Within r2SCAN, a Zn atom (bonded to 5 O; 2.54 Å from the defect) at an O vacancy holding two H (charge 0; as two H on metals; the missing O was bonded to 3 In and 1 Ga; nearest metals Ga at 1.7 Å, In at 2.1 Å, In at 2.3 Å, In at 2.6 Å and Zn at 3.4 Å) in amorphous InGaZnO4 (remark: not checked against measurements; a learned potential made the glass; with the core hole its sign may differ) is found to have an initial-state Zn 1s binding-energy shift (relative to its element's mean in the defect-free film) of 0.27 eV and an initial-state Zn 1s binding-energy shift (relative to the same atom without the defect) of 0.01 eV.

Interstitial H in PtAl2 (Fm-3m) (under 1 bar of H2, if no compound forms) was studied in RPBE on rescaled r2SCAN geometries (remark: not checked against measurements), where its log10 of the solubility in H atoms per host atom (100 °C) equals -13.0, its log10 of the solubility in H atoms per host atom (400 °C) equals -8.4 and its log10 of the solubility in H atoms per host atom (800 °C) equals -6.2.

Within ωB97M-V//r2SCAN+rVV10 with a CCSD(T) cluster correction, the reaction O-AlMe2* + H2O + H2O → O-AlMe(OH)* + CH4 + H2O (co-reactant's ligand exchange; following O-H* + AlMe3 → O-AlMe2* + CH4; the grafted Al is bonded to one O and one OH of the surface) on α-cristobalite SiO2(101) with 4.9 single silanols per nm² (1.63 nm² cell) (remark: not checked against measurements) is found to have a reaction energy (from the separated reactants to the separated products) of -1.58 eV, a reaction energy (from the separated reactants to the adsorbed products, before desorption) of -2.20 eV and a desorption energy of both gaseous products of 0.62 eV.

N on the O site in monoclinic hafnium dioxide (P2_1/c, no. 14) (at the O site with 3 Hf neighbors (average distance 2.08 Å), spin moment 0 μB in the +3 charge state and 1 μB in the +2 charge state, with the +3 charge state in a metastable structure) was studied in r2SCAN (remark: one charge is never the lowest (negative U); a lower electronic state was found; one charge would lose its carrier to a band; from an extrapolated curve; such barriers missed their lab check, and real ones can be far lower), where its classical capture barrier from the configuration-coordinate curves (electron capture at charge +3) equals 2.43 eV.